Computed values

compound & case & theory & remark & result \\
\hline
the aqueous cleavage of the Si-Cl bond of Si(OSiH3)2(OH)-Cl (a cluster model of SiO2 with leftover Cl) by HF & 3 further explicit waters, etchant at 1 mol/L, associative path & PBE0-D3(BJ)/SMD//B3LYP-D4 & this method missed its lab check; in ωB97M-V/SMD it lies below a neighboring minimum, so is no barrier from that side & G(TS2) − G(separated reactants) for the Si–Cl bond-breaking step at 25 °C 26.5 kJ mol⁻¹ \\
hydrolysis of the In–P bond in the InP cluster model In(OH)₂(H₂O)-PH₂ by H2O in aqueous solution & 3 extra explicit H2O, pure water, hydrolysis reaction & DLPNO-CCSD(T)/CBS//B3LYP-D4 plus ωB97M-V/SMD solvation & this method missed its lab check; no saddle was found, so a constrained structure stands in for it; includes the metal's uptake of water; the metal may hold too few waters & G(TS2) − G(separated reactants) for the In–P bond-breaking step at 25 °C 99.9 kJ mol⁻¹ \\
hydrolysis of the Ga–As bond in the GaAs cluster model Ga(OH)₂(H₂O)-AsH₂ by H2O in aqueous solution & 6 extra explicit H2O, pure water, hydrolysis reaction & ωB97M-V/SMD//B3LYP-D4 & this method missed its lab check; in ωB97M-V/SMD it lies below a neighboring minimum, so is no barrier from that side; includes the metal's uptake of water; the metal may hold too few waters & G(TS2) − G(separated reactants) for the Ga–As bond-breaking step at 25 °C 3.3 kJ mol⁻¹ \\
the aqueous cleavage of the Nb-O bond of NbO(OH)2-ONbO(OH)2 (a cluster model of Nb2O5) by H3PO4 & 3 further explicit waters, etchant at 1 mol/L, a path on which the metal first binds the new group & PBE0-D3(BJ)/SMD//B3LYP-D4 & this method missed its lab check; in ωB97M-V/SMD it lies below a neighboring minimum, so is no barrier from that side; includes the metal's uptake of water; the metal may hold too few waters; forms with a further bridge, which can be much lower, were left out & ΔG of TS2 vs. separated reactants (H transfer, 25 °C) -7.6 kJ mol⁻¹; ΔG(isolated reactants → Nb–O cleavage TS4) at 25 °C -5.3 kJ mol⁻¹ \\
Si–Sn bond cleavage in SiH₃-SnH₃ (a cluster model of SiGeSn) by HF in aqueous solution & associative pathway, 3 additional explicit waters, etchant concentration 1 mol/L & LC-ωPBE-D3(BJ)/SMD//B3LYP-D4 & this method missed its lab check; no saddle was found, so a constrained structure stands in for it & G(TS2) − G(separated reactants) for the Si–Sn bond-breaking step at 25 °C 101.7 kJ mol⁻¹ \\
aqueous cleavage of the Si-O bond of SiH-O at a corner of the cage Si4O6, whose other corners bear H (a cluster model of hydrogen silsesquioxane) by water & associative mechanism, in pure water, 3 extra water molecules treated explicitly & ωB97M-V/SMD//B3LYP-D4 & this method missed its lab check; in ωB97M-V/SMD it lies below a neighboring minimum, so is no barrier from that side & G(TS2, 2 H transfers) − G(separated reactants) at 25 °C 49.3 kJ mol⁻¹; G_rel of TS3 (breaking Si···O bond, 2 H transfers, zero at separated reactants, 25 °C) 51.9 kJ mol⁻¹ \\
wet-etch step in which HF in water breaks the Si(OH)₂-Si bond on a Si(100)-like edge of the H-capped Si10 cage & associative pathway, 3 additional explicit waters, etchant concentration 1 mol/L & ωB97M-V/C-PCM//B3LYP-D4 & this method missed its lab check; the vibrations don't confirm a saddle & ΔG‡ of TS2 (Si–Si scission, 25 °C) measured from the separated reactants 71.0 kJ mol⁻¹ \\
hydrolysis of the Si–Ge bond in the SiGe cluster model SiH(GeH₃)(OH)-GeH₃ by H2O in aqueous solution & pure water, 3 explicit water molecules added, direct reaction, no adduct formed & PBE0-D3(BJ)/SMD//B3LYP-D4 & this method missed its lab check; in ωB97M-V/SMD it lies below a neighboring minimum, so is no barrier from that side & ΔG of TS2 vs. separated reactants (H transfer, 25 °C) 57.7 kJ mol⁻¹ \\
breaking of the Si–O bond in the SiO₂ model compound Si(OSiH₃)₂(OH)-OSiH₃ by HF combined with HCl under aqueous conditions & explicit solvation by 3 extra waters, 1 molar etchant in preassociated form, associative channel & ωB97M-V/SMD//B3LYP-D4 & this method missed its lab check; in ωB97M-V/SMD it lies below a neighboring minimum, so is no barrier from that side & ΔG of TS2 vs. separated reactants (H transfer, 25 °C) 41.7 kJ mol⁻¹ \\
aqueous TaO(OH)₂-OTaO(OH)₂ + H₂O₂ reaction (Ta–O cleaved, etchant O–O bond preserved, Ta₂O₅ cluster model) & with 3 extra explicit water molecules and 1 M etchant, route where the new group first attaches to the metal & r2SCAN-D4/SMD//B3LYP-D4 & this method missed its lab check; in ωB97M-V/SMD it lies below a neighboring minimum, so is no barrier from that side; includes the metal's uptake of water; the metal may hold too few waters; forms with a further bridge, which can be much lower, were left out & ΔG of TS2 vs. separated reactants (H transfer, 25 °C) -69.7 kJ mol⁻¹ \\
Sc–O bond cleavage in Sc(OH)F(H₂O)-OSc(OH)₂(H₂O) (a cluster model of Sc₂O₃) by H₃PO₄ in aqueous solution & with 3 extra explicit water molecules and 1 M etchant, route where the new group first attaches to the metal & r2SCAN-D4/SMD//B3LYP-D4 & this method missed its lab check; in ωB97M-V/SMD it lies below a neighboring minimum, so is no barrier from that side; includes the metal's uptake of water; the metal may hold too few waters; forms with a further bridge, which can be much lower, were left out & ΔG of TS2 vs. separated reactants (H transfer, 25 °C) -118.9 kJ mol⁻¹; free energy of the third transition state (Sc-O bond breaking) with respect to the isolated reactants at 25 °C -111.3 kJ mol⁻¹ \\
Hf silicate Hf-O bond cleavage by H₃PO₄ (HfF₃-OSi(OH)₃ cluster, water as solvent) & with 3 extra explicit water molecules and 1 M etchant, route where the new group first attaches to the metal & PBE0-D3(BJ)/SMD//B3LYP-D4 & this method missed its lab check; in ωB97M-V/SMD it lies below a neighboring minimum, so is no barrier from that side; includes the metal's uptake of water; the metal may hold too few waters; forms with a further bridge, which can be much lower, were left out & ΔG of TS2 vs. separated reactants (H transfer, 25 °C) -46.7 kJ mol⁻¹ \\
H₃O⁺-assisted Si–O bond scission of Si(OH)₂F-OH by aqueous HF & explicit solvation by 3 extra waters, 1 molar etchant in preassociated form, associative channel & r2SCAN-D4/SMD//B3LYP-D4 & this method missed its lab check; in ωB97M-V/SMD it lies below a neighboring minimum, so is no barrier from that side & ΔG of TS2 vs. separated reactants (H transfer, 25 °C) 21.6 kJ mol⁻¹ \\
the aqueous cleavage of the Si-N bond of Si(NH2)3-N(SiH3)2 (a cluster model of silicon nitride) by HF with acetic acid & 3 further explicit waters, etchant at 1 mol/L, its parts already together, associative path & PBE0-D3(BJ)/SMD//B3LYP-D4 & this method missed its lab check; in ωB97M-V/SMD it lies below a neighboring minimum, so is no barrier from that side & ΔG of TS2 vs. separated reactants (H transfer, 25 °C) -51.8 kJ mol⁻¹; relative Gibbs energy of TS4 (hydrogen transfer, 25 °C, separated reactants taken as zero) -57.4 kJ mol⁻¹ \\
cleavage of the Si–Ge bond by aqueous F⁻ in the Si(SiH₃)₂(OH)-GeH₃ cluster model of SiGe & associative pathway, 3 additional explicit waters, etchant concentration 1 mol/L & ωB97M-V/C-PCM//B3LYP-D4 & this method missed its lab check; no saddle was found, so a constrained structure stands in for it & G(TS2) − G(separated reactants) for the Si–Ge bond-breaking step at 25 °C 52.9 kJ mol⁻¹ \\
Si–O bond cleavage in Si(OH)₃-OB(OH)₂ (a borosilicate glass cluster model) by HF in aqueous solution & associative pathway, 3 additional explicit waters, etchant concentration 1 mol/L & DLPNO-CCSD(T)/CBS//B3LYP-D4 plus ωB97M-V/SMD solvation & this method missed its lab check; in ωB97M-V/SMD it lies below a neighboring minimum, so is no barrier from that side & ΔG of TS2 vs. separated reactants (H transfer, 25 °C) 35.2 kJ mol⁻¹; free energy of the third transition state (Si-O bond breaking) with respect to the isolated reactants at 25 °C 32.2 kJ mol⁻¹ \\